Computed values

Calculations on the etch step (*O)3Si(OH) + HF(g) + HF(g) → (*O)2SiF(OH) + *OH + HF(g) (HF breaking the Si-O back bond, with a second HF as the proton's relay) on α-cristobalite SiO2(101) with 4.9 single silanols per nm² (1.63 nm² cell) with ωB97M-V//r2SCAN+rVV10 with a CCSD(T) cluster correction (remark: not checked against measurements) yield an E$_{ads}$ of both molecules together before reaction (negative if bound) of -1.17 eV, an E$_{rxn}$, isolated reactants to isolated products of 0.06 eV and a ΔE from separated reactants to adsorbed products, prior to desorption of -0.46 eV.
With rev-vdW-DF2//r2SCAN+rVV10, we obtain for the etch step (*O)2(*SiH)SiF + HF(g) + H2O(g) → (*O)2SiF2 + *SiH2 + H2O(g) (HF breaking the Si-Si dimer bond, with H2O as the proton's relay; O inserted in two of its back bonds) on (2×1) Si(100) with H on every dimer atom, one each (cell area 1.18 nm²) (remark: not checked against measurements) an E$_{ads}$ of both molecules together before reaction (negative if bound) of -0.75 eV, an E$_{rxn}$, isolated reactants to isolated products of -1.82 eV, a ΔE from separated reactants to adsorbed products, prior to desorption of -2.00 eV and a desorption energy (E$_{des}$) of the gas-phase product of 0.18 eV.